Ta4Cr3 (P6/mmm) (+2.4% uniaxial strain along [0001]) was studied in HISS+SOC, where its calculated band-gap energy equals 0.00 eV.
LuFCl2 (C2/c) was studied in PBEsol, where its mean atomic volume equals 19.1 Å^3/atom.
Experiment gives MgO (rock-salt, Fm-3m) a band gap of 7.8 eV (approximate). Within LDA, MgO (magnesia) (P4_2/mnm) is found to have a calculated direct gap E_g,dir of 3.545 eV.
V4ZnInN2 (P-6m2) was studied in HSE06, where its mean atomic volume equals 12.1 Å^3/atom.
ZnSi (Pnma) was studied in HSE06, where its calculated band-gap energy equals 0.00 eV.
Within N12-SX, Hf2SnSe6 (P-3m1) (biaxially strained by +1.5% in the (0001) plane) is found to have a calculated band-gap energy of 1.27 eV.
Cu4SSeTe2 (P3m1) (+3% biaxial strain in the (10-10) plane) was studied in r²SCAN, where its average DOS within approximately ±0.2 eV of the Fermi level equals 0.732 states/eV per atom, its strain-induced change in total energy equals 7.904 meV per atom and its average in-plane stress (tensile positive) equals 1.940 GPa.
Within PBEsol, Ca2MgAsClI2 (Pm) is found to have a heat of formation of -1.36 eV atom⁻¹.
Within HSE06, Fe4Ir (I4/m) is found to have a heat of formation of -0.22 eV atom⁻¹.
Within r²SCAN+rVV10, Ga2AlNP2 (I-4m2) (uniaxially strained by -1.5% along [001]) is found to have a strain-induced change in total energy of 1.348 meV per atom and a uniaxial stress σ (positive in tension) of -1.611 GPa.
Within HSE06+BSE, YLuSi2O7 (C2) (remark: doubtful) is found to have a binding energy of the lowest Q = 0 exciton of 1.203 eV and a real part of the complex refractive index at 589 nm with excitonic effects of 1.843.
V7Rh (Im-3m) was studied in PBEsol, where its ν_VRH equals 0.400, its aggregate compressional wave velocity V_P equals 6.152 km s⁻¹, its aggregate shear-wave velocity V_S equals 2.511 km s⁻¹ and its θ_D^el equals 360.9 K.